Computed values

Within rev-vdW-DF2, solid Rh(C15H27Si)(C6H10) (C15H27Si has SMILES Cc1c(C)c([Si](C)(C)C(C)(C)C)[c-](C)c1C, C6H10 has SMILES C=C(C)C(=C)C) (molecular crystal, space group P-1, 2 formula units per primitive cell) is found to have a density of 1.328 g/cm³.

w-GaN with Zn at 6.25% of the metal sites and charge-balancing vacancies at 2.08% of the N sites (cell and ions relaxed to zero stress, single Ga45Zn3N47 SQS cell) was studied in r2SCAN+rVV10, where its density equals 6.043 g/cm³, its effective polar phonon frequency (perpendicular to c) equals 546 cm-1 and its effective polar phonon frequency (along c) equals 533 cm-1.

Within DFT (PBEsol), randomly placed Ti atoms on Ta sites in TaC (space group Fm-3m) (12.0 per 100 lattice sites, or 24% of the Ta sites) is found to have a density of 12.4 g/cm³ and a volume change from the perfect crystal with as many sites (uncertain by 0.5 points or more) of -2.0 %.

Within r2SCAN+rVV10, Tb-doped monoclinic Hf0.5Zr0.5O2 (P21/c) with Tb on 12.5% of cation sites and charge-compensating vacancies on 3.12% of O sites (cell and ions relaxed to zero stress, single Hf14Zr14Tb4O62 SQS cell) is found to have a density of 7.918 g/cm³ and an effective polar phonon frequency of 335 cm-1.

wurtzite AlN with Mg on 16.7% of the cation sites and Si on 16.7% of the cation sites ((0001) film at +2% biaxial strain, one quasi-random Al32Mg8Si8N48 cell) was studied in r2SCAN+rVV10, where its density equals 3.142 g/cm³, its effective polar phonon frequency (perpendicular to c) equals 617 cm-1 and its effective polar phonon frequency (along c) equals 582 cm-1.

wurtzite AlN alloyed with Zn and Ti at 8.33% and 8.33% of the cation sites, respectively ((0001) film, in-plane biaxial strain -2%, a single quasi-random Al40Zn4Ti4N48 configuration) was studied in r2SCAN+rVV10, where its density equals 3.685 g/cm³, its effective polar phonon frequency (perpendicular to c) equals 672 cm-1 and its effective polar phonon frequency (along c) equals 592 cm-1.

Randomly placed Si atoms on Ta sites in Ta2N (space group P-3m1) (3.0 per 100 lattice sites, or 5% of the Ta sites) was studied in DFT (PBEsol) (remark: many defects may have changed form on relaxing), where its density equals 15.3 g/cm³ and its volume change from the perfect crystal with as many sites (uncertain by 0.5 points or more) equals -0.6 %.

monoclinic P21/c HfO2 with 6.25% Sn substitution on the cation sublattice and 1.56% uncompensated vacancies on the O sublattice (cell and ions relaxed to zero stress, single Hf30Sn2O63 SQS cell) was studied in r2SCAN+rVV10, where its density equals 10.007 g/cm³ and its effective polar phonon frequency equals 331 cm-1.